r²SCAN gives an O atom (bonded to 1 In and 2 Zn at 1.92 to 2.05 Å) in amorphous InGaZnO4 with a low mass density of 4.75 g cm⁻³ (defect-free quenched configuration #4) (remark: such values missed their lab check; a learned potential made the glass) a ¹⁷O quadrupole coupling constant (C_Q) of 3.22 MHz and an EFG asymmetry parameter η of 0.88.

HSE06 on r²SCAN geometries predicts that an O atom (bonded to 2 Ga and 1 Zn; 3.08 Å from the defect) at an O vacancy holding one H (charge +1; as H on metal; the missing O was bonded to 2 In and 1 Ga; nearest metals Ga at 1.8 Å, In at 2.1 Å, In at 2.2 Å, Ga at 3.1 Å and Ga at 3.2 Å) in amorphous In-Ga-Zn oxide (In:Ga:Zn = 1:3:2) (remark: such values missed their lab check; a learned potential made the glass) has a ¹⁷O quadrupole coupling constant (C_Q) of 6.06 MHz.